Computed values

* cubic Au4In7Cu [P-43m]: AM05 DOS within ~0.4 eV of E_F 0.378 states/eV per atom
* rhombohedral ScInS2 [R3m]: SG4 bulk elastic modulus 52 GPa